{"formula": "wurtzite GaN", "case": "fluorine dopant on a nitrogen site next to a sulfur dopant on a nitrogen site, μ_tot(q = +2) = 1 μB, μ_tot(q = +1) = 0 μB", "xc": "r²SCAN + one-dimensional multiphonon theory with HSE06 coupling", "remark": "one charge is never the lowest (negative U); the pair isn't bound at some charges; from an extrapolated curve; such values missed their lab check badly, and real capture can be far faster", "direct MPE hole capture cross section at 300 K (initial charge +1) [cm²]": 3.4e-17}
{"formula": "alpha-Al2O3", "sg": "R-3c", "case": "interstitial Fe, net spin 0 μB at charge +2 and 1 μB at charge +1, in a metastable form at charge +1", "xc": "HISS + one-dimensional multiphonon theory with HSE06 coupling", "remark": "the spin is unsure; a lower electronic state was found; from an extrapolated curve; other routes probably dominate; depends on where the coupling is taken; such values missed their lab check badly, and real capture can be far faster", "electron capture cross-section σn at 300 K via direct multiphonon emission, defect charge q = +2 before capture [cm²]": 2.8e-18}
{"formula": "4H-SiC", "case": "germanium dopant on a silicon site next to the carbon vacancy, hexagonal Si site plus cubic (k) C site, M(q = +1) = 1 μ_B, M(q = 0) = 0 μ_B", "xc": "HSE06 + one-dimensional multiphonon theory", "remark": "from an extrapolated curve; other routes probably dominate; such values missed their lab check badly, and real capture can be far faster", "electron capture cross-section σn at 300 K via direct multiphonon emission, defect charge q = +1 before capture [cm²]": 2.2e-17, "electron capture cross-section σn at 150 K via direct multiphonon emission, defect charge q = +1 before capture [cm²]": 1.7e-17, "electron capture cross-section σn at 450 K via direct multiphonon emission, defect charge q = +1 before capture [cm²]": 3.8e-17, "direct multiphonon electron capture coefficient at 300 K for the defect in charge state +1 [cm³/s]": 4.3e-10, "Ea of the electron capture cross section around 300 K, defect initially in charge state +1 [eV]": 0.03}
{"formula": "monoclinic HfO2", "case": "sulfur dopant on an oxygen site next to the oxygen vacancy, first O site 3-coordinate by Hf, mean 2.08 Å, second O site 3-coordinate by Hf, mean 2.08 Å, spin-only moments 1 μB (charge +3) and 0 μB (charge +2), charge +3 in a higher-lying local minimum", "xc": "r²SCAN + one-dimensional multiphonon theory with HSE06 coupling", "remark": "it has rearranged away from the named sites; one charge is never the lowest (negative U); the host also self-traps holes; other routes probably dominate; the repulsion is overstated; depends on where the coupling is taken; such values missed their lab check badly, and real capture can be far faster", "direct MPE hole capture cross section at 300 K (initial charge +2) [cm²]": 1.6e-24}